Sr2CaSnTe4 (space group P2/m), (10-1) surface, ending in SrCaTe2 over SrSnTe2, from the bulk band edges; DFT-HSE06; E_vac − E_VBM 4.41 eV